DFT results

compound	symmetry	theory	V/N [Å3/atom]
CuBiTe3	Cmc21	DFT-r2SCAN	32.4
AuAg2In	P-3m1	r2SCAN+rVV10	18.5
La3W2N6	I4/mmm	DFT-r2SCAN	14.6
HfTiTe3	P21/m	SOGGA	24.5